{"compound": "adsorbed cyclo-C(CH₂)CHCHCHCH on the (0001) surface of ruthenium", "method": "detailed balance with unit sticking on r2SCAN+rVV10//rev-vdW-DF2", "remark": "the same calculation in rev-vdW-DF2 missed its lab check on binding energies", "log10 k_des(200 °C) in s⁻¹": -26.6, "log10 k_des(300 °C) in s⁻¹": -18.7, "log10 k_des(400 °C) in s⁻¹": -13.3}
{"compound": "amorphous TiO2 with 4.1 OH per nm²", "system": "tetrakis(dimethylamido)hafnium adsorbed on a full inhibitor layer of ethanol (bound by EtOH + OH* → C2H5O* + H2O; 4.1 per nm²), 1.46 nm² cell, gas at 10 Pa", "method": "transition-state theory on HSE06-D3(BJ)//r2SCAN+rVV10", "remark": "not checked against measurements; one patch of a glass that a learned potential made; with estimated vibrations", "log10 of the fractional coverage of physisorbed or chemisorbed intact molecules in equilibrium with the gas at 250 °C, not counting reactions": -3.5}
{"compound": "surface reaction cyclo[CH(O)CHCHCHCH](ads) → Cp(ads) + O(ads) on Rh(111)", "method": "RPBE//rev-vdW-DF2", "remark": "not checked against measurements", "reaction energy with each species adsorbed separately [eV]": -0.95}
{"compound": "single Mn atom on free-standing monolayer 1H-MoSe₂ with a V_MoSe3 vacancy complex (one Mo and three neighbouring Se, cut from the upper face)", "system": "at the transition state for passing through", "method": "r2SCAN+rVV10", "remark": "the spin state depends on the k-mesh; the top is a crossing of two electronic states", "Hirshfeld moment on Mn [Bohr magnetons]": 3.65, "N↑ − N↓ [Bohr magnetons]": 3}